With r2SCAN, for the best-conducting or the mean polarisation, we obtain for Ni4SiB (P21/m) (remark: above a zero of ε1 at 0.79 eV that is too damped to count) a lowest plasmon energy (best-conducting or mean polarization) of 20.34 eV. With r2SCAN, for the best-conducting or the mean polarisation, we obtain for KBaGa (Cmcm) (remark: above a zero of ε1 at 2.29 eV that is too damped to count) a lowest plasmon energy (best-conducting or mean polarization) of 7.61 eV.